First-principles data

| Formula | Symmetry | System | Functional | Lower Cl vibrational frequency ħω normal to the jump path in a rigid host lattice [meV] | Higher vibrational energy ħω of Cl perpendicular to the migration path (host atoms fixed) [meV] |
|---|---|---|---|---|---|
| Ag | Fm-3m | diffusion of interstitial Cl, at the highest-energy saddle point for 3D diffusion, Cl coordinated by 4 Ag | r²SCAN | 35 | 35 |